Relaxed structures from a DFT study of Se on P's site at the In core of the 30° Shockley partial in InP (F-43m)

They can include metastable forms and reference structures, such as a clean host or a free molecule. Learned potentials proposed many of the starting structures, and made any amorphous part.

The defect in the dipole's cell (In288P287Se, charge +1), relaxed in r2SCAN:
576
Lattice="22.3452 -20.4671 0.9988 21.172 20.4671 -0.9253 0 0 16.707" pbc="T T T"
P 13.01 9.784 -0.398
In 27.548 7.22 -0.256
P 27.513 9.775 -0.256
In 15.441 10.622 -0.27
In 29.908 10.643 -0.34
P 17.895 6.388 -0.226
P 25.142 6.374 -0.196
In 20.315 7.226 -0.191
P 20.286 9.782 -0.204
In 22.7 10.628 -0.201
P 15.474 13.185 -0.237
P 22.701 13.184 -0.159
In 17.901 14.037 -0.165
In 25.107 14.035 -0.196
In 25.214 3.821 -0.136
P 17.982 16.595 -0.058
P 25.132 16.591 -0.111
In 15.858 0.442 0.033
In 22.934 0.415 0.022
In 20.404 17.471 -0.047
P 13.522 -0.48 0.14
In 27.987 -2.978 0.238
In 13.547 -3.036 0.294
P 30.526 -7.235 0.398
P 32.989 -3.748 0.374
In 11.176 -6.568 0.486
In 32.939 -6.333 0.499
P 11.226 -4.052 0.496
P 8.737 -7.283 0.622
In 6.349 -3.006 0.741
In 35.429 -2.908 0.873
P 6.396 -0.443 0.875
In 4.063 0.469 0.997
P 42.969 -0.439 1.104
In 40.578 0.429 1.174
P 4.409 3.004 1.248
P 35.622 -0.382 1.281
In 6.86 3.832 1.308
P 6.922 6.389 1.423
In 35.928 3.893 1.522
P 9.977 -0.638 1.633
P 35.97 6.441 1.559
In 9.36 7.201 1.619
P 11.893 2.921 1.719
P 33.523 3.132 1.689
In 31.146 7.288 1.702
P 31.13 9.833 1.731
In 11.794 10.668 1.668
In 14.303 3.824 1.845
P 14.246 6.382 1.766
P 28.762 6.387 1.826
P 16.657 9.784 1.829
In 26.312 10.627 1.839
In 28.824 3.828 1.886
P 21.524 6.377 1.904
In 16.671 7.225 1.853
In 23.936 7.224 1.893
P 23.904 9.779 1.884
In 19.078 10.63 1.884
P 19.096 13.188 1.927
P 26.306 13.183 1.877
In 21.511 14.043 1.94
P 31.267 -0.453 1.972
P 19.182 2.976 1.953
P 26.426 2.97 1.954
In 21.594 3.822 1.967
P 21.573 16.601 2.038
In 23.983 17.469 2.005
P 24.173 -0.442 2.106
In 12.245 0.409 2.143
In 19.343 0.427 2.132
In 26.57 0.418 2.067
P 16.944 -0.427 2.184
P 19.533 -17.48 2.3
In 21.94 -16.617 2.253
P 22.006 -14.06 2.337
In 24.421 -13.211 2.343
In 21.991 -6.392 2.339
P 21.926 -3.837 2.261
In 17.099 -2.98 2.298
In 24.337 -2.991 2.267
In 33.507 0.669 2.334
In 17.201 -13.19 2.399
P 24.444 -10.652 2.373
P 17.201 -10.637 2.427
In 19.609 -9.793 2.377
In 26.863 -9.81 2.419
P 19.581 -7.237 2.358
P 26.853 -7.25 2.386
In 14.751 -6.404 2.448
P 14.706 -3.847 2.409
P 29.232 -3.841 2.352
In 31.647 -2.947 2.396
In 29.271 -6.398 2.465
In 9.963 -3.104 2.479
P 31.728 -10.688 2.564
In 12.374 -9.818 2.567
P 12.356 -7.269 2.61
P 34.166 -7.221 2.604
In 7.534 -6.436 2.718
In 36.601 -6.4 2.833
P 7.56 -3.884 2.779
In 7.828 0.429 2.805
P 36.664 -3.841 2.931
In 39.114 -3.004 3.027
P 2.979 -0.439 3.104
P 39.373 -0.456 3.24
In 0.592 0.437 3.166
In 36.985 0.382 3.355
P 8.137 2.93 3.379
P 37.1 2.963 3.573
In 10.594 3.723 3.746
P 10.586 6.308 3.729
In 34.774 7.272 3.665
In 32.379 3.992 3.805
P 32.344 6.518 3.795
In 13.002 7.211 3.835
P 13.008 9.787 3.773
In 29.926 10.658 3.831
In 27.555 7.239 3.914
P 27.524 9.794 3.918
In 15.433 10.636 3.905
P 15.457 13.201 3.934
P 15.526 2.97 3.97
P 30.036 2.97 3.96
In 17.953 3.816 4.027
In 25.214 3.825 4.034
P 17.889 6.374 3.953
P 25.151 6.38 3.977
In 20.309 7.221 3.987
P 20.289 9.779 3.972
In 22.703 10.632 3.976
P 22.717 13.192 4.017
In 17.884 14.042 4.014
In 25.127 14.051 3.981
In 30.118 0.394 4.097
P 22.813 2.971 4.061
P 17.946 16.599 4.12
P 25.194 16.613 4.064
In 20.369 17.466 4.131
P 27.73 -0.45 4.192
P 20.579 -0.437 4.205
In 15.659 0.425 4.236
In 22.971 0.421 4.184
P 23.133 -17.473 4.339
In 25.553 -16.612 4.343
In 20.714 -2.989 4.343
In 18.32 -16.625 4.398
P 25.629 -14.055 4.436
In 20.797 -13.208 4.431
P 23.204 -7.244 4.435
In 18.375 -6.394 4.449
P 18.314 -3.84 4.379
P 25.56 -3.847 4.374
In 27.975 -2.991 4.41
P 13.22 -0.435 4.369
P 18.389 -14.063 4.474
In 28.053 -13.211 4.502
P 20.811 -10.648 4.463
P 28.09 -10.648 4.518
In 16.001 -9.798 4.527
In 23.224 -9.802 4.457
P 15.974 -7.247 4.519
In 25.621 -6.403 4.461
P 32.997 -3.732 4.531
In 13.475 -2.987 4.476
P 13.601 -10.653 4.623
In 30.516 -9.801 4.63
P 30.533 -7.225 4.567
In 11.114 -6.359 4.672
In 32.95 -6.316 4.659
P 11.058 -3.768 4.69
P 8.733 -7.256 4.797
In 6.437 -2.999 4.909
In 35.462 -2.964 5.028
P 6.742 -0.439 4.998
In 4.298 0.428 5.138
In 33.595 0.66 5.13
P 42.886 -0.442 5.294
In 40.499 0.431 5.373
P 4.447 2.983 5.414
P 35.84 -0.467 5.484
In 6.885 3.815 5.464
P 6.934 6.379 5.585
In 35.953 3.901 5.677
P 35.978 6.447 5.741
In 9.364 7.202 5.786
In 11.794 10.67 5.838
P 11.841 2.887 5.926
P 33.566 3.108 5.861
P 14.231 6.36 5.945
In 31.139 7.301 5.901
P 31.127 9.843 5.913
In 14.273 3.794 6.033
In 28.809 3.84 6.022
P 28.756 6.396 5.997
In 16.659 7.215 6.027
P 16.651 9.778 5.998
In 26.312 10.62 6.016
P 19.19 2.975 6.126
P 26.416 2.973 6.127
In 21.601 3.821 6.142
P 21.528 6.375 6.079
In 23.939 7.221 6.066
P 23.904 9.776 6.06
In 19.075 10.625 6.057
P 19.097 13.184 6.094
P 26.3 13.174 6.06
In 21.513 14.043 6.109
P 31.467 -0.377 6.173
P 21.577 16.602 6.196
In 23.988 17.478 6.16
P 16.967 -0.437 6.281
P 24.143 -0.445 6.297
In 19.36 0.425 6.267
In 26.529 0.421 6.261
In 21.925 -16.614 6.431
P 21.916 -3.841 6.446
In 24.323 -2.994 6.441
P 19.515 -17.478 6.476
P 22 -14.057 6.514
In 24.414 -13.2 6.52
P 24.444 -10.642 6.549
P 19.578 -7.237 6.543
In 21.988 -6.395 6.52
P 14.709 -3.857 6.535
P 29.252 -3.817 6.522
In 17.099 -2.988 6.455
In 31.669 -2.901 6.535
In 17.207 -13.186 6.575
P 17.202 -10.634 6.612
In 19.609 -9.792 6.557
In 26.865 -9.801 6.596
P 26.861 -7.239 6.56
In 14.757 -6.411 6.606
In 29.281 -6.381 6.628
In 12.103 0.402 6.564
P 31.729 -10.688 6.734
In 12.374 -9.823 6.703
P 12.359 -7.275 6.699
P 34.162 -7.219 6.776
In 7.528 -6.451 6.907
In 9.928 -3.103 6.918
In 36.597 -6.402 7.021
P 7.529 -3.905 7
P 36.646 -3.843 7.137
In 39.09 -2.989 7.211
P 3.009 -0.427 7.191
In 7.684 0.446 7.232
In 0.615 0.438 7.279
P 39.315 -0.439 7.463
In 36.929 0.464 7.597
P 8.092 2.966 7.581
P 9.933 -0.629 7.744
P 37.101 3.014 7.76
In 34.761 7.286 7.84
In 10.562 3.742 7.943
In 32.365 3.91 7.949
P 10.576 6.323 7.907
P 13.01 9.788 7.944
P 32.353 6.461 7.961
In 12.998 7.212 8.01
In 29.908 10.643 8.014
P 15.555 2.976 8.142
P 29.994 3.017 8.122
P 17.896 6.388 8.126
In 27.549 7.22 8.097
P 20.286 9.782 8.148
P 27.514 9.775 8.098
In 15.44 10.627 8.08
P 15.47 13.192 8.107
In 30.157 0.477 8.18
P 22.811 2.967 8.243
In 17.968 3.835 8.197
In 25.215 3.82 8.215
P 25.143 6.374 8.158
In 20.315 7.226 8.162
In 22.701 10.628 8.152
P 22.701 13.184 8.193
In 17.898 14.04 8.185
In 25.108 14.035 8.157
P 25.132 16.59 8.242
P 27.775 -0.431 8.335
P 17.971 16.598 8.276
In 20.397 17.471 8.3
P 20.532 -0.433 8.392
In 15.858 0.442 8.387
In 22.934 0.415 8.373
P 23.14 -17.474 8.503
In 25.563 -16.615 8.501
P 25.554 -3.844 8.545
In 20.697 -2.984 8.523
P 13.522 -0.48 8.493
In 18.333 -16.614 8.582
P 25.632 -14.058 8.6
In 20.8 -13.204 8.611
P 20.816 -10.646 8.641
In 23.228 -9.8 8.636
P 23.21 -7.243 8.612
In 18.361 -6.389 8.629
In 25.625 -6.4 8.634
P 18.292 -3.833 8.559
In 13.548 -3.035 8.648
In 27.957 -2.975 8.556
P 18.393 -14.056 8.654
In 28.06 -13.226 8.668
P 28.089 -10.659 8.691
In 15.984 -9.793 8.705
P 15.954 -7.237 8.701
P 30.524 -7.235 8.737
P 32.987 -3.747 8.693
P 13.574 -10.626 8.8
In 30.515 -9.814 8.802
In 11.177 -6.568 8.839
In 32.936 -6.332 8.826
P 11.227 -4.052 8.85
P 8.737 -7.283 8.976
In 6.349 -3.006 9.094
In 35.422 -2.906 9.202
P 6.396 -0.443 9.228
In 4.063 0.469 9.35
P 42.968 -0.439 9.456
In 40.577 0.429 9.52
P 35.628 -0.384 9.631
P 4.409 3.004 9.601
In 6.861 3.831 9.661
P 6.922 6.389 9.775
In 35.928 3.896 9.868
P 35.969 6.444 9.911
P 9.977 -0.638 9.987
P 33.522 3.136 10.041
In 9.36 7.199 9.971
In 11.799 10.654 10.014
P 11.893 2.921 10.072
P 14.246 6.383 10.117
In 31.146 7.289 10.056
P 31.13 9.833 10.085
In 14.303 3.824 10.197
In 28.822 3.83 10.241
P 28.762 6.388 10.181
In 16.672 7.225 10.205
In 23.936 7.223 10.246
P 16.657 9.784 10.178
P 23.905 9.779 10.238
In 19.079 10.63 10.236
In 26.313 10.626 10.193
P 26.306 13.182 10.231
P 31.251 -0.398 10.318
P 19.182 2.976 10.306
P 26.425 2.972 10.309
In 21.595 3.822 10.32
P 21.525 6.377 10.257
P 19.096 13.189 10.276
In 21.512 14.044 10.291
In 26.565 0.421 10.416
P 21.57 16.602 10.386
In 23.982 17.469 10.357
In 31.511 -2.897 10.544
P 16.945 -0.427 10.538
P 24.17 -0.441 10.46
In 12.246 0.409 10.497
In 19.344 0.427 10.486
In 21.94 -16.618 10.605
P 21.924 -3.838 10.616
In 24.332 -2.99 10.622
P 19.532 -17.48 10.652
P 22.005 -14.06 10.69
In 24.421 -13.213 10.695
P 24.441 -10.653 10.726
In 19.609 -9.793 10.73
P 26.847 -7.253 10.738
P 19.581 -7.237 10.712
In 21.991 -6.393 10.693
P 29.169 -3.856 10.697
In 17.1 -2.98 10.653
In 33.521 0.672 10.673
In 17.201 -13.189 10.751
P 17.201 -10.636 10.781
In 26.86 -9.814 10.769
In 14.751 -6.404 10.802
In 29.267 -6.416 10.797
P 14.707 -3.847 10.763
In 9.963 -3.104 10.832
P 31.728 -10.687 10.915
In 12.374 -9.818 10.921
P 34.175 -7.223 10.938
P 12.356 -7.269 10.964
In 7.534 -6.436 11.072
P 7.56 -3.884 11.132
In 36.615 -6.411 11.19
In 7.828 0.429 11.158
P 36.669 -3.845 11.265
In 39.131 -3.004 11.37
P 2.978 -0.439 11.457
In 0.591 0.437 11.517
P 39.379 -0.456 11.593
In 36.999 0.397 11.691
P 8.136 2.929 11.733
P 37.102 2.971 11.922
In 34.774 7.272 12.019
In 10.593 3.722 12.1
P 10.585 6.308 12.082
P 32.345 6.518 12.149
P 13.009 9.785 12.126
In 32.382 3.993 12.16
In 13.002 7.207 12.188
In 29.925 10.658 12.186
P 15.526 2.97 12.323
P 30.037 2.974 12.318
P 17.889 6.374 12.305
P 25.151 6.38 12.332
In 20.309 7.221 12.34
In 27.555 7.239 12.27
P 20.288 9.779 12.325
P 27.524 9.793 12.273
In 15.438 10.626 12.258
In 22.703 10.632 12.329
P 15.467 13.193 12.286
In 25.127 14.051 12.334
P 22.813 2.971 12.416
In 17.953 3.816 12.38
In 25.214 3.825 12.39
P 22.717 13.192 12.369
In 17.895 14.041 12.368
P 25.193 16.613 12.416
P 27.722 -0.444 12.548
In 22.97 0.421 12.54
In 30.104 0.401 12.463
P 17.95 16.599 12.472
In 20.375 17.466 12.483
P 20.579 -0.437 12.56
In 15.659 0.425 12.589
P 23.132 -17.473 12.692
In 18.324 -16.621 12.749
In 25.553 -16.613 12.697
P 18.315 -3.84 12.734
P 25.556 -3.848 12.732
In 20.715 -2.989 12.699
P 13.22 -0.435 12.723
P 18.39 -14.061 12.827
P 25.627 -14.056 12.789
In 20.798 -13.207 12.784
P 20.811 -10.647 12.817
In 23.225 -9.801 12.811
P 23.205 -7.243 12.79
In 18.376 -6.394 12.803
In 25.621 -6.404 12.817
In 13.475 -2.987 12.83
In 27.962 -2.979 12.777
In 28.052 -13.216 12.856
P 28.084 -10.651 12.872
In 16.001 -9.798 12.881
P 15.974 -7.247 12.873
P 30.507 -7.234 12.924
Se 33.003 -3.735 12.868
P 13.601 -10.654 12.977
In 30.511 -9.821 12.985
In 32.95 -6.482 13.026
In 11.114 -6.359 13.026
P 11.058 -3.768 13.043
P 8.732 -7.256 13.151
In 6.436 -2.999 13.262
In 35.665 -2.925 13.413
P 6.741 -0.439 13.352
In 4.297 0.428 13.492
In 33.593 0.66 13.467
P 42.888 -0.442 13.647
In 40.503 0.434 13.728
P 35.856 -0.435 13.837
P 4.447 2.983 13.767
In 6.885 3.814 13.818
P 6.933 6.378 13.939
In 35.955 3.899 14.032
P 35.978 6.446 14.095
In 9.364 7.198 14.141
P 33.568 3.102 14.216
In 11.799 10.648 14.201
P 11.841 2.886 14.279
P 14.231 6.359 14.299
In 31.139 7.3 14.255
P 31.127 9.842 14.267
In 14.273 3.793 14.386
In 28.81 3.837 14.383
P 21.527 6.376 14.432
P 28.756 6.393 14.353
In 16.659 7.213 14.381
In 23.938 7.221 14.42
P 16.652 9.775 14.354
P 23.903 9.776 14.414
In 19.076 10.623 14.411
In 26.311 10.621 14.37
P 19.099 13.183 14.45
P 26.299 13.175 14.414
P 31.474 -0.375 14.529
P 19.189 2.975 14.48
P 26.416 2.973 14.483
In 21.6 3.822 14.497
In 21.515 14.044 14.463
In 23.989 17.478 14.513
P 16.967 -0.436 14.634
In 19.36 0.426 14.621
In 26.528 0.422 14.627
P 21.578 16.602 14.551
P 24.143 -0.445 14.653
P 19.515 -17.476 14.83
In 21.926 -16.613 14.784
P 21.92 -3.84 14.802
In 17.099 -2.988 14.809
In 24.329 -2.993 14.806
P 22 -14.056 14.867
In 17.208 -13.187 14.929
In 24.414 -13.2 14.874
P 24.444 -10.642 14.903
In 19.61 -9.792 14.911
P 19.579 -7.237 14.897
P 26.861 -7.239 14.916
In 21.989 -6.394 14.875
P 14.708 -3.857 14.889
P 29.252 -3.825 14.877
In 12.103 0.401 14.918
P 17.202 -10.634 14.966
In 26.865 -9.802 14.953
In 14.757 -6.412 14.96
In 29.281 -6.39 15.007
In 31.631 -2.864 15.026
P 31.728 -10.69 15.092
In 12.374 -9.824 15.057
P 12.359 -7.275 15.053
P 34.174 -7.232 15.157
In 7.527 -6.451 15.261
In 9.927 -3.103 15.272
In 36.618 -6.423 15.377
P 7.528 -3.904 15.353
P 36.685 -3.865 15.535
P 3.009 -0.427 15.545
In 39.127 -2.991 15.582
In 0.615 0.438 15.634
In 7.683 0.446 15.585
P 39.321 -0.439 15.819
P 8.091 2.965 15.935
In 36.939 0.468 15.974
P 9.933 -0.629 16.097
P 37.104 3.018 16.118
In 34.762 7.284 16.195
In 10.561 3.741 16.297
In 32.367 3.907 16.307
P 10.576 6.321 16.262
P 32.353 6.458 16.314
In 12.998 7.209 16.367
P 15.555 2.976 16.496
P 30 3.004 16.479
In 30.17 0.463 16.568
P 22.81 2.968 16.597
In 17.968 3.836 16.551
P 20.532 -0.432 16.746
P 27.783 -0.436 16.692
P 23.14 -17.473 16.857
In 18.337 -16.612 16.938
In 25.563 -16.615 16.855
P 18.292 -3.833 16.913
P 25.574 -3.84 16.903
In 20.697 -2.984 16.877
P 18.394 -14.054 17.008
P 25.632 -14.057 16.954
In 20.801 -13.203 16.965
In 28.06 -13.226 17.023
P 28.09 -10.659 17.046
P 20.818 -10.645 16.994
In 23.23 -9.798 16.991
P 23.213 -7.241 16.966
In 18.361 -6.389 16.982
In 25.628 -6.397 16.994
In 15.984 -9.793 17.059
P 15.954 -7.237 17.054
P 13.574 -10.628 17.154
In 30.515 -9.813 17.163
